First-principles data

Task: estimate the r²SCAN+rVV10//rev-vdW-DF2 result for the H-transfer step NH3(ad) + hfac(ad) → NH2(ad) + hfacH(ad) on the (211) facet of Ir (Hhfac: hexafluoroacetylacetone (enol), hfac: hexafluoroacetylacetonate) (remark: the same calculation in rev-vdW-DF2 missed its lab check; a lower minimum lies just before the saddle).
Answer: Ea relative to separately adsorbed reactants 1.26 eV

Q: What does RPBE//rev-vdW-DF2 give for the elementary step CCH2OH* + O* → CCHOH* + OH* on Ru(0001)?
A: The Ea relative to separately adsorbed reactants is 1.27 eV.

Task: estimate the r²SCAN+rVV10//rev-vdW-DF2 result for the reaction of Co(tmeda)Cl2* with AlI2* to form Co(tmeda)Cl* and AlClI2* on Al/Co-terminated CoAl(110) (tmeda: tetramethylethylenediamine) (remark: the same calculation in rev-vdW-DF2 missed its lab check; the energy of spin polarization is rev-vdW-DF2's; a bond is so stretched that an adsorbate may be little more than its pieces; may be too high, as its change with spin is borrowed; the barrier may be far too high, as the path may not begin at the reactant's lowest pose; the slab's lower magnetic state isn't used; further bonds break past the saddle).
Answer: Ea relative to separately adsorbed reactants 0.92 eV

Task: estimate the rev-vdW-DF2 result for the reaction TaH3Cp2* + H* → TaH3(Cp)* + CpH* on Si-terminated TaSi2(10-12) (remark: this method missed its lab check; a lower path, on which other bonds change too, may exist; only an estimate, as no saddle converged; further bonds break past the saddle).
Answer: Ea relative to separately adsorbed reactants 1.65 eV

Q: What does optB88-vdW//rev-vdW-DF2 give for the elementary step Rh(CH2CHCH2)(CO)2* + O* → Rh(CO)2* + CH2CHCH2O* on Rh(111) (remark: the same calculation in rev-vdW-DF2 missed its lab check; the saddle is only one stage's, and another may be higher; DFT didn't follow the whole path)?
A: The Ea relative to separately adsorbed reactants is 1.61 eV.

Q: What does RPBE//rev-vdW-DF2 give for Al(CH3)3Cl(ads) + Ti(CH3)Cl2(ads) → Ti(CH3)2Cl2(ads) + Al(CH3)2Cl(ads) on Al-terminated γ-TiAl(110) (remark: may include the slab's own magnetism; the saddle is only one stage's, and another may be higher; DFT didn't follow the whole path)?
A: The Ea relative to separately adsorbed reactants is 0.46 eV.

Task: estimate the rev-vdW-DF2 result for the reaction CH3OH* + O* → CH3O* + OH* on Mo(111) (remark: this method missed its lab check; a lower minimum lies just before the saddle; the top lies below the separated reactants or products).
Answer: Ea relative to separately adsorbed reactants -0.27 eV

Task: estimate the RPBE//rev-vdW-DF2 result for the elementary step CH2CHC(O)CHCCHC* + O* → CHCHC(O)CHCCHC* + OH* on Ni(111).
Answer: Ea relative to separately adsorbed reactants 1.58 eV